crystal & symmetry & system & theory & theoretical band gap E_g [eV] \\
\hline
Mn3Ni & P63/mmc & - & r²SCAN & 0.0 \\
Tl2CrF6 & P-3m1 & (11-20) face, 8.7 Å film & PBEsol+DMFT & 0.0 \\
Zr2Ta3Ge4 & P21/c & (010) face, 13.9 Å film & HSEsol & 0.0 \\
Ta2AuAl & I4/mmm & (100) face, 7.8 Å film & vdW-DF3-opt1 & 0.0 \\